[r2SCAN+rVV10] a-As38Ge22Te40 (remark: a learned potential made the glass; its conductivities tend to be high): minimum thermal conductivity κ_min at room temperature from the Cahill model = 0.28 W m⁻¹ K⁻¹, high-temperature minimum thermal conductivity (Cahill model) = 0.28 W m⁻¹ K⁻¹, v_L = 2.41 km s⁻¹, shear wave velocity = 1.29 km s⁻¹
[r2SCAN+rVV10] a-Zr0.67Si0.33O2 (remark: a learned potential made the glass): minimum thermal conductivity κ_min at room temperature from the Cahill model = 1.0 W m⁻¹ K⁻¹, high-temperature minimum thermal conductivity (Cahill model) = 1.2 W m⁻¹ K⁻¹, v_L = 5.54 km s⁻¹, shear wave velocity = 3.05 km s⁻¹
[r2SCAN+rVV10] a-Ge19Si44Te37 (remark: a learned potential made the glass; its conductivities tend to be high): minimum thermal conductivity κ_min at room temperature from the Cahill model = 0.41 W m⁻¹ K⁻¹, high-temperature minimum thermal conductivity (Cahill model) = 0.43 W m⁻¹ K⁻¹, v_L = 3.35 km s⁻¹, shear wave velocity = 1.93 km s⁻¹
[r2SCAN+rVV10] a-Hf0.7Sc0.18Al0.12OxNy (N/(N+O) = 0.5) (remark: a learned potential made the glass): minimum thermal conductivity κ_min at room temperature from the Cahill model = 0.97 W m⁻¹ K⁻¹, high-temperature minimum thermal conductivity (Cahill model) = 1.1 W m⁻¹ K⁻¹, v_L = 5.23 km s⁻¹, shear wave velocity = 2.70 km s⁻¹
[r2SCAN+rVV10] a-Sn0.65Zn0.25Ga0.1O1.7 (remark: a learned potential made the glass): minimum thermal conductivity κ_min at room temperature from the Cahill model = 0.99 W m⁻¹ K⁻¹, high-temperature minimum thermal conductivity (Cahill model) = 1.1 W m⁻¹ K⁻¹, v_L = 5.31 km s⁻¹, shear wave velocity = 2.76 km s⁻¹
[r2SCAN+rVV10] a-As21Ge40Te39 (remark: a learned potential made the glass; its conductivities tend to be high): minimum thermal conductivity κ_min at room temperature from the Cahill model = 0.33 W m⁻¹ K⁻¹, high-temperature minimum thermal conductivity (Cahill model) = 0.34 W m⁻¹ K⁻¹, v_L = 2.74 km s⁻¹, shear wave velocity = 1.52 km s⁻¹
[r2SCAN+rVV10] a-Se57Si43 (remark: a learned potential made the glass; its conductivities tend to be high): minimum thermal conductivity κ_min at room temperature from the Cahill model = 0.35 W m⁻¹ K⁻¹, high-temperature minimum thermal conductivity (Cahill model) = 0.36 W m⁻¹ K⁻¹, v_L = 2.85 km s⁻¹, shear wave velocity = 1.64 km s⁻¹
[r2SCAN+rVV10] a-Ta0.5Bi0.3Al0.12Nb0.08O2.08 (remark: a learned potential made the glass): minimum thermal conductivity κ_min at room temperature from the Cahill model = 0.67 W m⁻¹ K⁻¹, high-temperature minimum thermal conductivity (Cahill model) = 0.71 W m⁻¹ K⁻¹, v_L = 3.66 km s⁻¹, shear wave velocity = 1.95 km s⁻¹
[r2SCAN+rVV10] a-In0.5Hf0.24Zn0.14Sn0.12O1.61 (remark: a learned potential made the glass): minimum thermal conductivity κ_min at room temperature from the Cahill model = 0.85 W m⁻¹ K⁻¹, high-temperature minimum thermal conductivity (Cahill model) = 0.94 W m⁻¹ K⁻¹, v_L = 4.70 km s⁻¹, shear wave velocity = 2.30 km s⁻¹
[r2SCAN+rVV10] a-Si0.65H0.22N0.07C0.06 (density 2.010 g/cm³) (remark: a learned potential made the glass; the alloy has partly unmixed): minimum thermal conductivity κ_min at room temperature from the Cahill model = 1.1 W m⁻¹ K⁻¹, high-temperature minimum thermal conductivity (Cahill model) = 1.3 W m⁻¹ K⁻¹, v_L = 6.83 km s⁻¹, shear wave velocity = 4.07 km s⁻¹
[r2SCAN+rVV10] amorphous Ge50Se38Te12 (remark: a learned potential made the glass; its conductivities tend to be high): minimum thermal conductivity κ_min at room temperature from the Cahill model = 0.35 W m⁻¹ K⁻¹, high-temperature minimum thermal conductivity (Cahill model) = 0.36 W m⁻¹ K⁻¹, v_L = 2.75 km s⁻¹, shear wave velocity = 1.53 km s⁻¹
[r2SCAN+rVV10] amorphous Hf76Al19Nb5 oxide (remark: a learned potential made the glass): minimum thermal conductivity κ_min at room temperature from the Cahill model = 0.95 W m⁻¹ K⁻¹, high-temperature minimum thermal conductivity (Cahill model) = 1.1 W m⁻¹ K⁻¹, v_L = 5.03 km s⁻¹, shear wave velocity = 2.55 km s⁻¹
[r2SCAN+rVV10] a-In0.54Sn0.24Zn0.14Si0.08O1.59 (remark: a learned potential made the glass): minimum thermal conductivity κ_min at room temperature from the Cahill model = 0.92 W m⁻¹ K⁻¹, high-temperature minimum thermal conductivity (Cahill model) = 1.0 W m⁻¹ K⁻¹, v_L = 5.03 km s⁻¹, shear wave velocity = 2.57 km s⁻¹
[r2SCAN+rVV10] amorphous Si31Al23Sr23Zr23 oxynitride with 44% N (remark: a learned potential made the glass): minimum thermal conductivity κ_min at room temperature from the Cahill model = 1.1 W m⁻¹ K⁻¹, high-temperature minimum thermal conductivity (Cahill model) = 1.2 W m⁻¹ K⁻¹, v_L = 6.12 km s⁻¹, shear wave velocity = 3.28 km s⁻¹
[r2SCAN+rVV10] a-Zn0.51In0.33Mg0.16O1.165 (remark: a learned potential made the glass): minimum thermal conductivity κ_min at room temperature from the Cahill model = 0.94 W m⁻¹ K⁻¹, high-temperature minimum thermal conductivity (Cahill model) = 1.1 W m⁻¹ K⁻¹, v_L = 5.20 km s⁻¹, shear wave velocity = 2.58 km s⁻¹
[r2SCAN+rVV10] a-B76N24 (density 2.393 g/cm³) (remark: a learned potential made the glass): minimum thermal conductivity κ_min at room temperature from the Cahill model = 1.9 W m⁻¹ K⁻¹, high-temperature minimum thermal conductivity (Cahill model) = 3.7 W m⁻¹ K⁻¹, v_L = 12.1 km s⁻¹, shear wave velocity = 7.40 km s⁻¹
[r2SCAN+rVV10] a-La0.66Si0.19Zr0.15O1.67 (remark: a learned potential made the glass): minimum thermal conductivity κ_min at room temperature from the Cahill model = 0.78 W m⁻¹ K⁻¹, high-temperature minimum thermal conductivity (Cahill model) = 0.85 W m⁻¹ K⁻¹, v_L = 4.62 km s⁻¹, shear wave velocity = 2.39 km s⁻¹
[r2SCAN+rVV10] a-Zn0.67In0.2Ga0.13O1.165 (remark: a learned potential made the glass): minimum thermal conductivity κ_min at room temperature from the Cahill model = 0.92 W m⁻¹ K⁻¹, high-temperature minimum thermal conductivity (Cahill model) = 1.0 W m⁻¹ K⁻¹, v_L = 4.99 km s⁻¹, shear wave velocity = 2.46 km s⁻¹
[r2SCAN+rVV10] a-Al0.38La0.31Hf0.24Zr0.07O1.655 (remark: a learned potential made the glass): minimum thermal conductivity κ_min at room temperature from the Cahill model = 0.95 W m⁻¹ K⁻¹, high-temperature minimum thermal conductivity (Cahill model) = 1.1 W m⁻¹ K⁻¹, v_L = 5.15 km s⁻¹, shear wave velocity = 2.75 km s⁻¹
[r2SCAN+rVV10] amorphous Al95Si5 oxynitride with 23% N (remark: a learned potential made the glass): minimum thermal conductivity κ_min at room temperature from the Cahill model = 1.5 W m⁻¹ K⁻¹, high-temperature minimum thermal conductivity (Cahill model) = 2.0 W m⁻¹ K⁻¹, v_L = 8.34 km s⁻¹, shear wave velocity = 4.70 km s⁻¹
[r2SCAN+rVV10] a-Sn0.47Ga0.25Zn0.23In0.05O1.62 (remark: a learned potential made the glass): minimum thermal conductivity κ_min at room temperature from the Cahill model = 0.99 W m⁻¹ K⁻¹, high-temperature minimum thermal conductivity (Cahill model) = 1.1 W m⁻¹ K⁻¹, v_L = 5.26 km s⁻¹, shear wave velocity = 2.74 km s⁻¹
[r2SCAN+rVV10] a-Sb16Se15Te69 (remark: a learned potential made the glass; its conductivities tend to be high): minimum thermal conductivity κ_min at room temperature from the Cahill model = 0.23 W m⁻¹ K⁻¹, high-temperature minimum thermal conductivity (Cahill model) = 0.23 W m⁻¹ K⁻¹, v_L = 2.17 km s⁻¹, shear wave velocity = 1.14 km s⁻¹
[r2SCAN+rVV10] a-N12O7Si81 (density 2.475 g/cm³) (remark: a learned potential made the glass): minimum thermal conductivity κ_min at room temperature from the Cahill model = 1.1 W m⁻¹ K⁻¹, high-temperature minimum thermal conductivity (Cahill model) = 1.4 W m⁻¹ K⁻¹, v_L = 7.91 km s⁻¹, shear wave velocity = 4.56 km s⁻¹
[r2SCAN+rVV10] a-Ta0.72W0.28O2.64 (remark: a learned potential made the glass): minimum thermal conductivity κ_min at room temperature from the Cahill model = 0.65 W m⁻¹ K⁻¹, high-temperature minimum thermal conductivity (Cahill model) = 0.69 W m⁻¹ K⁻¹, v_L = 3.53 km s⁻¹, shear wave velocity = 2.02 km s⁻¹
[r2SCAN+rVV10] amorphous Sb24Se28Te28S20 (remark: a learned potential made the glass; its conductivities tend to be high): minimum thermal conductivity κ_min at room temperature from the Cahill model = 0.27 W m⁻¹ K⁻¹, high-temperature minimum thermal conductivity (Cahill model) = 0.27 W m⁻¹ K⁻¹, v_L = 2.30 km s⁻¹, shear wave velocity = 1.28 km s⁻¹
[r2SCAN+rVV10] a-Si0.77Zn0.23O1.77 (remark: a learned potential made the glass; the cells have voids): minimum thermal conductivity κ_min at room temperature from the Cahill model = 0.93 W m⁻¹ K⁻¹, high-temperature minimum thermal conductivity (Cahill model) = 1.0 W m⁻¹ K⁻¹, v_L = 5.14 km s⁻¹, shear wave velocity = 3.06 km s⁻¹
[r2SCAN+rVV10] amorphous Ge25Sb16Se59 (remark: a learned potential made the glass; its conductivities tend to be high): minimum thermal conductivity κ_min at room temperature from the Cahill model = 0.29 W m⁻¹ K⁻¹, high-temperature minimum thermal conductivity (Cahill model) = 0.29 W m⁻¹ K⁻¹, v_L = 2.37 km s⁻¹, shear wave velocity = 1.31 km s⁻¹
[r2SCAN+rVV10] a-Zn0.51Al0.35Ga0.07Mg0.07O1.21 (remark: a learned potential made the glass): minimum thermal conductivity κ_min at room temperature from the Cahill model = 1.1 W m⁻¹ K⁻¹, high-temperature minimum thermal conductivity (Cahill model) = 1.3 W m⁻¹ K⁻¹, v_L = 5.97 km s⁻¹, shear wave velocity = 3.05 km s⁻¹
[r2SCAN+rVV10] a-Si0.73Al0.17Ge0.1O1.915 (remark: a learned potential made the glass; the cells have voids): minimum thermal conductivity κ_min at room temperature from the Cahill model = 1.0 W m⁻¹ K⁻¹, high-temperature minimum thermal conductivity (Cahill model) = 1.1 W m⁻¹ K⁻¹, v_L = 5.63 km s⁻¹, shear wave velocity = 3.36 km s⁻¹
[r2SCAN+rVV10] a-C0.83H0.17 (density 1.867 g/cm³) (remark: a learned potential made the glass): minimum thermal conductivity κ_min at room temperature from the Cahill model = 1.7 W m⁻¹ K⁻¹, high-temperature minimum thermal conductivity (Cahill model) = 2.8 W m⁻¹ K⁻¹, v_L = 10.2 km s⁻¹, shear wave velocity = 5.82 km s⁻¹
[r2SCAN+rVV10] amorphous In70Mg20Sn10 oxide (remark: a learned potential made the glass): minimum thermal conductivity κ_min at room temperature from the Cahill model = 0.92 W m⁻¹ K⁻¹, high-temperature minimum thermal conductivity (Cahill model) = 1.0 W m⁻¹ K⁻¹, v_L = 5.14 km s⁻¹, shear wave velocity = 2.58 km s⁻¹
[r2SCAN+rVV10] a-Ta0.6Hf0.4O2.3 (remark: a learned potential made the glass): minimum thermal conductivity κ_min at room temperature from the Cahill model = 0.84 W m⁻¹ K⁻¹, high-temperature minimum thermal conductivity (Cahill model) = 0.91 W m⁻¹ K⁻¹, v_L = 4.33 km s⁻¹, shear wave velocity = 2.36 km s⁻¹